Computed values

We ran HSE06 on r2SCAN geometries on an O atom (bonded to 3 In and 1 Zn; 3.52 Å from the defect) at an O vacancy (charge +2; the missing O was bonded to 1 In and 2 Ga; nearest metals Ga at 1.9 Å, Ga at 2.2 Å, In at 2.3 Å, Zn at 2.8 Å and Zn at 2.9 Å) in InGaZnO4 (amorphous) (remark: such values missed their lab check; a learned potential made the glass; the sign means little, as η is near 1) and found that its ¹⁷O QCC (C_Q) is -2.68 MHz.